DFT results

TiIrZnGa (No. 216), (110) facet, film thickness 8.6 Å by WC (remark: doubtful: it includes the strain energy of another functional's geometry) -> surface energy per unit area 1.70 J m-2
InB4P5 (No. 8), neutral In on the P site (next to 3 B), supercell size: 30 atoms, reference: pure elements by HSE06 (remark: doubtful: it includes the strain energy of another functional's geometry) -> formation enthalpy 3.67 eV
ordered Ge0.5Si0.5O2 (No. 113), (001) facet, film thickness 5.6 Å by r2SCAN -> mean nearest-neighbour distance 1.684 Å, height difference between the highest and lowest nuclei in the film 5.603 Å, minimum interatomic distance 1.662 Å
PtCu2Al2 (No. 156) by r2SCAN -> mean atomic volume 14.7 A^3/atom
ordered SnMoS2.5Se1.5 (No. 8), two-dimensional (2D) nanosheet, 2-layer slab by TM (remark: doubtful) -> electron affinity 5.01 eV
Y4GeBiSe2 (No. 10), Sn substitutional on Bi, site fraction 1/4 by r2SCAN+SOC (remark: doubtful: it includes the strain energy of another functional's geometry) -> ΔE_sub 0.32 eV
strontium metasilicate (SrSiO3) (No. 33), (010) facet, film thickness 5.6 Å by PBEsol -> electron affinity 1.53 eV
RuIr4 (No. 87), (110) facet, film thickness 8.5 Å by r2SCAN -> electronic density of states near the Fermi level (within about 0.2 eV) 1.173 states/eV per atom
tantalum carbosulfide (Ta2CS2), neutral S vacancy in a sheet, calculated in a cell of 35 atoms by r2SCAN -> electronic density of states near the Fermi level (within about 0.4 eV) 0.246 states/eV per atom
Y4RuNi3 (No. 123), (110) facet, film thickness 9.5 Å by HSE06 (remark: doubtful: it includes the strain energy of another functional's geometry) -> surface energy per unit area 1.31 J m-2
Nb2RuAl3 (No. 194), (10-10) facet, film thickness 8.9 Å by MACE-MPA-0 (machine-learned potential) -> surface energy per unit area 1.75 J m-2
NbMo5 (No. 12), Ta substitutional on Nb, site fraction 1/6 by HSE06 -> electronic density of states near the Fermi level (within about 0.4 eV) 0.441 states/eV per atom
CoCuAl2 (Fm-3m), (110) surface, 10.2 Å film by LDA -> electron work function 4.93 eV
Nb2RhAu2 (No. 71), neutral Nb on the Au site, supercell size: 35 atoms, reference: pure elements by PBEsol -> formation enthalpy 0.61 eV
Ta6FeAlGa (P-6) by MS-B86bl (remark: doubtful: the cell and its end members may not have kept one structure) -> Ta6FeAl2–Ta6FeGa2 mixing energy (P-62m endmembers as reference) 0.465 meV/atom
CaZrP2 (No. 160), (11-20) facet, film thickness 7.6 Å by HSE06 -> theoretical minimum direct energy gap 0.801 eV
FrK2As (No. 225), (110) facet, film thickness 5.9 Å by mBEEF (remark: doubtful: the gap is so narrow that the bands may be crossed or inverted) -> theoretical minimum direct energy gap 0.134 eV
Ir5Co9 (P3m1), Mn substituting for Co (site 2 of 9), 3.7% Mn by PBEsol (remark: doubtful) -> electronic density of states near the Fermi level (within about 0.4 eV) 1.173 states/eV per atom, spin polarization near the Fermi level -11.82 %, total magnetization of the cell 35.58 μB, largest single-site spin moment (m_max) 2.253 μB
Sc6ZnIn (No. 123) by r2SCAN -> cell length a 4.465 Å, c-axis lattice parameter 8.885 Å
TiNb2As (No. 1) by mBEEF -> electronic density of states near the Fermi level (within about 0.4 eV) 0.774 states/eV per atom
monoclinic aluminium niobate by MGGAC -> theoretical bandgap energy 4.29 eV
Sr2Pd (No. 140), (101) facet, film thickness 7.6 Å by LDA (remark: doubtful: the cell's symmetry or starting geometry may have kept it from a lower structure) -> electronic density of states near the Fermi level (within about 0.2 eV) 0.650 states/eV per atom
RhPtCu4 (P4/mmm) by r2SCAN -> electronic density of states near the Fermi level (within about 0.2 eV) 0.722 states/eV per atom
V5Co (No. 65) by MEAM (force field) (remark: without LO-TO splitting) -> highest Γ-point phonon frequency 267 cm^-1
red lead (Pb3O4) by HSE06 (remark: doubtful: it includes the strain energy of another functional's geometry) -> enthalpy of formation -1.02 eV atom⁻¹ [observed: formation enthalpy -718.4 kJ/mol (298.15 K)]
Na2AgTlF6 (R3), Sn substituting for Tl, 1 in 4 by LDA -> ΔE_sub -2.58 eV
InAl2As3 (P1), neutral Al-on-In antisite (site 2 of 2), 24-atom cell, from the pure elements by HSE06 (remark: doubtful: it includes the strain energy of another functional's geometry) -> formation enthalpy -0.61 eV
FeTi2Si2 (No. 12), (010) facet, film thickness 3.7 Å by PBEsol -> electronic density of states near the Fermi level (within about 0.2 eV) 0.995 states/eV per atom
InGa4PAs4 (R3m), (11-20) surface, 8.1 Å film by HSE06 -> theoretical bandgap energy 1.72 eV
CuAl2AsSe2 (I-4m2), (100) surface, 9.9 Å film by HSE12 -> electron affinity 4.69 eV
La2Ag3GaAl4 (P-4m2), neutral Al-on-La antisite, 30-atom cell by HSE06 -> electronic density of states near the Fermi level (within about 0.4 eV) 0.358 states/eV per atom
ZrPd3Ge2 (Pmc21), Bi substituting for Ge (next to 8 Pd and 1 Zr), 1 in 8 by PBEsol -> ΔE_sub 0.97 eV